BaCaZnP2(100) surface (Cmc2_1, No. 36), 6.3 Å film; r2SCAN+rVV10; CBM depth below vacuum: 2.68 eV
NbAu2Ag (Cm, No. 8), V_Nb^{×}, 36-atom cell, from the pure elements; r2SCAN; E_f: 1.26 eV
Mg6AgAl(100) surface (I4/mmm, No. 139), 4.5 Å film; SG4 (remark: doubtful); WF: 3.70 eV
Ni3RhAl8 (Pm-3m, No. 221); mBEEF; density of states within about 0.4 eV of the Fermi energy: 0.429 states/eV per atom; mixing energy relative to RhAl2 and NiAl2 in the Fm-3m structure: 4.440 meV/atom
Mg4Au3In (R-3m), Mn substituting for Mg (next to 5 Au, 3 In and 6 Mg), 6.25% Mn; r2SCAN; lattice constant a: 4.695 Å; unit cell dimension c: 23.17 Å; average nearest-neighbor distance at the 14-coordinate dopant site: 3.065 Å; atomic volume change ΔΩ/Ω0: -0.556 %
FeAl6 (Cmcm, No. 63); PBEsol; density of states within about 0.4 eV of the Fermi energy: 0.329 states/eV per atom
Sc2Fe3Cu(10-10) surface (P6_3/mmc, No. 194), 8.3 Å film; r2SCAN+rVV10 (remark: doubtful: it includes the strain energy of another functional's geometry); γ_surf: 2.01 J m-2
Ni2AgAl3(110) surface (P4/mmm, No. 123), 4.1 Å film; r2SCAN+rVV10; γ_surf: 1.68 J m-2